Task: estimate the r2SCAN result for the Dy-Mn compound Dy6Mn23 (Fm-3m, cubic) (remark: 4f moments left out).
Answer: volume scaling exponent of the magnetic moment 0.61 and modulus of hydrostatic compression 68.1 GPa